Calculated properties

Q: What does HSE06 give for Pb6S2TeSe3 [Cm, monoclinic] (remark: doubtful: it includes the strain energy of another functional's geometry)?
A: The formation energy referenced to the P-3m1 phases of Pb3STe2 and Pb3SSe2 is 6.483 meV per atom.

Task: estimate the vdW-DF-cx result for Pb3STeSe [C2/m, monoclinic] (remark: doubtful: it includes the strain energy of another functional's geometry).
Answer: formation energy referenced to the P-3m1 phases of Pb3STe2 and Pb3SSe2 13.12 meV per atom